Calculated properties

[HSE06] hafnon (HfSiO₄), V_Hf, net charge -3, electron spin 1/2, roughly Cs local symmetry (remark: this charge is never the stable one): total spin-up minus spin-down population of the Hf atoms = -0.01 electrons, total spin-up minus spin-down population of the O atoms = 1.01 electrons, total spin-up minus spin-down population of the Si atoms = -0.01 electrons
[PBEsol on HSE06 geometries] monoclinic HfO₂, V_O-Sn_Hf complex, S = 1/2 center of charge -1 and roughly C1 symmetry, on the O site coordinated by 3 Hf at 2.08 Å on average: total spin-up minus spin-down population of the Hf atoms = 0.30 electrons, total spin-up minus spin-down population of the O atoms = 0.36 electrons, total spin-up minus spin-down population of the Sn atoms = 0.35 electrons
[DD-PBE0 on HSE06 geometries] monoclinic ordered Hf₀.₅Zr₀.₅O₂ (Pc, monoclinic), Ti_Hf, polar orthorhombic phase, alternating Hf/Zr (001) layers, charge state +1, S = 1/2, approximately C1 symmetry (remark: a lower, rearranged state exists): total spin-up minus spin-down population of the Hf atoms = -0.01 electrons, total spin-up minus spin-down population of the O atoms = 1.06 electrons, total spin-up minus spin-down population of the Ti atoms = -0.04 electrons, total spin-up minus spin-down population of the Zr atoms = -0.01 electrons
[HSE06] Si, Hfᵢ, defect charge 0, total spin 1, approximate point group C3v (remark: the ground state is unsure; sensitive to the k-mesh): total spin-up minus spin-down population of the Hf atoms = 0.51 electrons, total spin-up minus spin-down population of the Si atoms = 1.50 electrons